[r²SCAN] an O vacancy with added S near the interface of amorphous SiO2 on amorphous InGaZnO4, 1.3 Å into the amorphous InGaZnO4 from interface 1 (remark: one site in one model; a lower structure may be missing; the passivant doesn't stay bonded at the defect; includes a wider rearrangement of the stack; an unsure charge correction; its depth differs with its charge; not checked against measurements): dissociation energy for release of a free S atom, EF = E_VBM of a-InGaZnO4 = 7.18 eV, detachment energy of sulfur as a free atom when the Fermi level lies at midgap of amorphous InGaZnO4 = 4.16 eV